With vdW-DF3-opt2, we obtain for Ag3Hg [Pm-3m] a lowest zone-center optical phonon frequency (negative if imaginary) of 82.23 cm-1.

With PBEsol, we obtain for Ba2ScNbO6 [Amm2] ((010)-plane biaxial strain: -4.5%) a lowest zone-center optical phonon frequency (negative if imaginary) of 80.69 cm-1.